Calculated properties

r2SCAN predicts that WGe2 [I4/mmm] has a lowest optical phonon at the zone centre (negative if imaginary) of 168.3 cm⁻¹.
LDA predicts that Pb2AlTaO6 [P4/mmm] has a lowest optical phonon at the zone centre (negative if imaginary) of 14.72 cm⁻¹.
PBEsol gives a nanosheet of hafnium disulphide a lowest optical phonon at the zone centre (negative if imaginary) of 150.7 cm⁻¹.
Experimentally, SrCl2 (Fm-3m) has an electronic permittivity of 2.72 (fluorite, low temperature). PBEsol gives cubic strontium chloride a lowest optical phonon at the zone centre (negative if imaginary) of 140.6 cm⁻¹ and a mean electronic relative permittivity of 3.015.
PBE gives hexagonal Hf4AlN3 [P6_3/mmc, #194] a lowest optical phonon at the zone centre (negative if imaginary) of 38.43 cm⁻¹.
SevenNet-l3i5 (machine-learned potential) gives rhombohedral Pd3GaBiS2 [R-3m, #166] a lowest optical phonon at the zone centre (negative if imaginary) of -53.25 cm⁻¹.
PBE predicts that tetragonal Na2HgO2 [I4/mmm, #139] (+0.8% biaxial strain in the (001) plane) has a lowest optical phonon at the zone centre (negative if imaginary) of 106.6 cm⁻¹, a mean electronic relative permittivity of 3.579 and a long-wavelength refractive index (mean over directions) of 1.892.
LDA predicts that hexagonal InCuSc2O4 [P-6m2, #187] has a lowest optical phonon at the zone centre (negative if imaginary) of 42.98 cm⁻¹.
SevenNet-l3i5 (machine-learned potential) gives rhombohedral Co3PtGeSi3 [R3, #146] a lowest optical phonon at the zone centre (negative if imaginary) of 86.21 cm⁻¹.
MACE-MPA-0 (machine-learned potential) gives hexagonal ordered PdNiGe0.5Si0.5 [P-6m2, #187] a lowest optical phonon at the zone centre (negative if imaginary) of -80.84 cm⁻¹.
PBE+D3(BJ) gives trigonal ordered GaTe0.25Se0.25S0.5 [P3m1, #156] (-1.6% biaxial strain in the (0001) plane) a lowest optical phonon at the zone centre (negative if imaginary) of 20.98 cm⁻¹.
MACE-MPA-0 (machine-learned potential) predicts that rock-salt tin antimonide (-1% uniaxial strain along [001]) has a lowest optical phonon at the zone centre (negative if imaginary) of 50.42 cm⁻¹.
rigid-ion Morse (force field) gives GeSiO4 [Cmmm] (-0.75% biaxial strain in the (001) plane) a lowest optical phonon at the zone centre (negative if imaginary) of 179.2 cm⁻¹.
PET-OMat-S (machine-learned potential) predicts that cubic Cu2AgIn [F-43m, #216] has a lowest optical phonon at the zone centre (negative if imaginary) of 104.1 cm⁻¹.
PBEsol gives NiAs-type RhBi (remark: doubtful: differences from other cells or methods may come from unequal k-meshes, smearings or other settings) a lowest optical phonon at the zone centre (negative if imaginary) of 92.91 cm⁻¹.
SevenNet-l3i5 (machine-learned potential) predicts that a nanosheet of tungsten diselenide (+4% biaxial strain in its plane) has a lowest optical phonon at the zone centre (negative if imaginary) of 123.5 cm⁻¹.